[HSEsol] SrAuF [P4/nmm]: calculated Eg = 0.61 eV
[GGA-PBE] Cr3VN4 [P-6m2]: atomic volume = 8.2 Å³ per atom
[GGA-PBE] CsAg [P-43m]: net magnetization = 0.00 Bohr magnetons per atom
[r2SCAN+rVV10] AgNbSe2 [P-6m2]: theoretical density = 6.94 g/cm3, crystal binding energy relative to isolated atoms = 4.50 eV/atom, D(EF) = 0.165 per eV per atom
[GGA-PBE] TbRhSn2 [Cmcm]: theoretical density = 9.32 g/cm3, formation energy with respect to competing phases = 6 meV/atom, D(EF) = 0.41 per eV per atom
[r²SCAN] KRu2Cl6 [P-31m]: ΔHf = -1.05 eV/atom
[r2SCAN+rVV10] KMn2Cd2P3 [R3m]: ΔHf = -0.42 eV/atom
[r²SCAN] VFeP2 [Pmn21]: theoretical density = 5.46 g/cm3, crystal binding energy relative to isolated atoms = 4.65 eV/atom, D(EF) = 0.257 per eV per atom
[r²SCAN] Ta4FeNiB4 [P4/mnc]: energy of the lowest non-ferromagnetic order relative to the ferromagnetic state = -54 meV per magnetic atom
[GGA-PBE] LiV2B6 [P6/mmm]: ΔHf = -0.56 eV/atom
[r²SCAN] CdInGaTe4 [I-4]: ΔHf = -0.49 eV/atom
[r²SCAN] Fe3CoGe4 [R3]: maximum local moment m_max = 2.11 μ_B, magnetic polarization J = 0.00 T, unsigned degree of spin polarisation at EF = 0.0 %, energy of the lowest non-ferromagnetic order relative to the ferromagnetic state = -6 meV per magnetic atom
[HSE] Na2ZrS3 [C2/m]: calculated smallest direct gap = 2.82 eV
[HSE] In4SbP3 [P-4m2]: calculated Eg = 0.49 eV
[r²SCAN] K7Gd4Cu4Mo8O40 [P1]: theoretical density = 4.34 g/cm3, formation energy with respect to competing phases = 49 meV/atom, crystal binding energy relative to isolated atoms = 5.33 eV/atom, D(EF) = 0.13 per eV per atom
[GGA-PBE] BaAuAs [P63/mmc]: ΔHf = -0.95 eV/atom